Within hybrid DFT (HSE06), the point defect Mo_Mg in MgZn3Se4 in #215 (atomically ordered alloy) (remark: less sure for a partly filled d or f shell; a charge may not be stable; the host's gap may be too narrow) is found to have an ε(0/-) − E_v of 2.59 eV and an E_c − ε(0/-) of 0.05 eV.

Within LC-ωPBE-D3(BJ)/SMD//B3LYP-D4 with no outer waters, the aqueous conversion of [Ce(C2H3O2)3(H2O)4] (distorted tricapped trigonal prismatic, doublet, ligand bound by 5 carboxyl O) to [Ce(C2H3O2)3(H2O)5] (capped square antiprismatic, doublet, ligand bound by 4 carboxyl O) (balanced by liquid water; ligand, in any protonation state: acetate) (remark: not checked against measurements) is found to have a standard Gibbs energy change at 25 °C of 13.5 kJ mol⁻¹.

initially bare m-WO3(001) after substitution of 3.7 O/nm² by 2 Cl per O removed (surface area of 1.08 nm² per cell) was studied in r²SCAN+rVV10, where its Q_Bader (mean, before modification) of surface W that ends up bonded to 1 added Cl equals 3.12 e, its avg. Bader partial charge, surface W carrying 1 added Cl, after modification equals 3.07 e, its starting mean length of the surviving W–O back bonds at surface W to which 1 added Cl will be bonded equals 1.929 Å and its avg. W-O back bond length, modified surface, intact bonds, surface W with 1 added Cl equals 1.910 Å.

Within HISS, an interfacial Si vacancy (V_Si) at SiO2/Si(001), model 2 (2.7 Å from interface 1 on the Si side) (remark: one site in one model; one charge is only metastable; includes a wider rearrangement of the stack; its rebonding leaves an atom further out short of a bond; the same calculation in HSE06 missed its lab check) is found to have a thermodynamic transition level ε(+2/+1) relative to the Si valence band maximum of -0.13 eV.

The point defect Ag_Si in beta-Si3N4 (charge -1, spin 1, about Cs symmetry, nucleus: Si with 4 N at 1.67 to 1.74 Å, 3.2 Å from the atom with the most spin) was studied in r²SCAN on HSE06 geometries (remark: the isotropic part lacks core polarization), where its isotropic ²⁹Si hyperfine parameter A_iso equals 6.02 MHz and its axial component b of the ²⁹Si hyperfine tensor (A∥ = a + 2b) equals -0.87 MHz.

Within DFT (LDA), HfO2:Sc (Pca2₁, 6.25% cation-site substitution, 1.56% of O sites vacant for charge balance) ((111)-oriented film at +2% epitaxial strain, biaxial, one Hf30Sc2O63 special quasirandom structure, uniform switching through the Pbcm phase, oxygen ions passing through the cation planes) (remark: not checked against measurements) is found to have a polarisation switching barrier of 174.9 meV per formula unit, an energy of the switched state relative to the initial state, with the dopant sites unchanged of -4.0 meV per formula unit and a half the switched polarization along c of 69.6 μC cm⁻².

Cr in solid solution in NiSi in #62 (element-rich limits at μ_i = μ_i(pure element) or where a vacancy formation energy reaches zero, other compounds neglected) was studied in RPBE on r²SCAN geometries (remark: not checked against measurements), where its equilibrium activation energy for diffusion by the interstitial mechanism, relative to its most stable site (Ni-rich limit) equals 3.29 eV and its equilibrium activation energy for diffusion by the interstitial mechanism, relative to its most stable site (Si-rich limit) equals 3.96 eV.

Within LDA on r²SCAN+rVV10 geometries, an unsupported 6-cation-layer (100) slab cleaved from ferroelectric o-Hf0.5Zr0.5O2 (Pca21) (polar axis c, Hf and Zr in alternate planes, 1×2 cell, bare, doped with 1 Ce for Hf per 51 Å² cell, dopants in the second cation layer at the face with the lower vacuum level before doping) (remark: not checked against measurements) is found to have a dopant solution energy per Ce atom, fluorite CeO2 consumed and monoclinic HfO2 released of 0.457 eV per Ce and a vacuum-level offset relative to its undoped value (high-E_vac face minus low-E_vac face, labelled prior to doping) of 0.05 eV.

The point defect v_O in zircon-type ZrSiO4 (charge +1, spin 1/2, about Cs symmetry, nucleus: O with 1 Si at 1.61 Å and 2 Zr at 2.15 to 2.30 Å, 1.61 Å from the atom with the most spin, mean of 2 alike) was studied in hybrid DFT (HSE06) (remark: this charge is never the stable one), where its ¹⁷O principal hyperfine coupling constant (smallest in magnitude) equals -20.0 MHz, its ¹⁷O HFC principal value A_ii (second largest in magnitude) equals -20.5 MHz, its ¹⁷O principal hyperfine coupling constant (largest in magnitude) equals -47.4 MHz and its core contribution to the ¹⁷O Fermi contact term equals 6.94 MHz.

The metal atom (of those within 4 Å) whose 1s level changes most at interstitial H (charge +1) in amorphous form of InGaZnO4 was studied in HSE06 ΔSCF on r²SCAN geometries (remark: not checked against measurements; a learned potential made the glass; without the cell's charged background, about 0.2 eV higher per unit of positive charge; some sites include a lasting rearrangement of the glass), where its In 3d XPS binding-energy shift from the element's average in the defect-free film (lowest of 13 sites occupied by In) equals -0.65 eV, its In 3d chemical shift with respect to the average In 3d binding energy in the defect-free film, highest of 13 sites where that atom is indium equals 0.68 eV and its avg. ΔBE(In 3d) (6 sites bonded to 6 O, vs. mean In BE of the defect-free film) equals -0.13 eV.

Al on Hf's site next to Si on Hf's site in HfZrO4 in Pc (polar orthorhombic phase, Hf and Zr in alternate (001) planes, charge 0, spin 1/2, about C1 symmetry, nucleus: O with 2 Hf at 2.04 to 2.13 Å and 1 Zr at 2.15 Å, 4.85 Å from the atom with the most spin) was studied in hybrid DFT (HSE06) (remark: a lower, rearranged state exists), where its ¹⁷O Fermi contact term equals -3.40 MHz, its axial component of the ¹⁷O hyperfine tensor, (A∥ − A_iso)/2 equals -2.74 MHz, its ¹⁷O NQCC equals 1.45 MHz, its η_Q equals 0.47, its net spin within the atom's Voronoi cell equals 0.015 electrons and its PAW-sphere s spin population of the atom equals 0.001 electrons.

The etch step (*Si)2SiBr2 + F2(g) → (*Si)SiBr2F + *SiF (F2 breaking the Si-Si back bond; once the site has reacted with 1 Br2) on Si(100)-(2×1), with one Br on each dimer atom (1.18 nm² cell) was studied in r²SCAN+rVV10 (remark: includes the strain of a crowded layer; one ligand starts as a bridge to another atom; other bonds change too), where its change in perpendicular dipole moment per cell from the starting surface to the end of the step (positive towards the vacuum, any evolved gas removed) equals -0.02 e Å.

Random substitution of aluminum by bromine in Al in #225 (2.9 defects per 100 lattice sites, static lattice, directionally averaged) was studied in r²SCAN + Kubo-Greenwood on PBEsol geometries (remark: many defects may have changed form on relaxing), where its electrical resistivity in the T → 0 limit equals 12.1 μΩ-cm and its residual electrical resistivity normalized by defect concentration equals 4.2 μΩ cm per % of sites.

Within DFT (r2SCAN), an O atom (bonded to 3 Ga; 3.05 Å from the defect) at an O vacancy (charge +2; the missing O was bonded to 3 Ga; nearest metals Ga at 1.6 Å, Ga at 2.3 Å, Ga at 3.0 Å, Ga at 3.2 Å and Ga at 3.3 Å) in a-InGaZnO (In:Ga:Zn = 1:4:1) (remark: not checked against measurements; a learned potential made the glass; includes a lasting rearrangement of the glass; without the cell's charged background, about 0.2 eV higher per unit of positive charge; with the core hole its sign may differ) is found to have an O 1s binding energy shift in the initial-state approximation, relative to the O mean in the pristine film of -0.13 eV and a defect-induced initial-state shift in the O 1s binding energy of the same atom of -0.07 eV.

Within DFT (r2SCAN), an O atom (neighbours Ga at 1.84 Å (which has 4 O), In at 2.12 Å (6 O), In at 2.15 Å (5 O); 3.04 Å from the defect) at interstitial H (charge -1; as H on metal; nearest metals In at 1.7 Å, In at 2.7 Å, In at 2.9 Å, In at 3.3 Å and In at 3.4 Å) in amorphous ternary oxide containing indium and gallium in a mole ratio of 2 to 1 (remark: such values missed their lab check; a learned potential made the glass; usually not the lowest form at this charge; includes a lasting rearrangement of the glass) is found to have a ¹⁷O quadrupole coupling C_Q (eQV_zz/h) of 4.89 MHz and an asymmetry parameter η of the electric field gradient tensor of 0.46.

Within PBEsol on HSE06 geometries, Hf_Al-Zr_Al in corundum (Al2O3) (charge -1, spin 1/2, about C1 symmetry, nucleus: Zr with 6 O at 2.08 to 2.23 Å, part of the defect and with the most spin) is found to have a net spin within the atom's Voronoi cell of 0.364 electrons.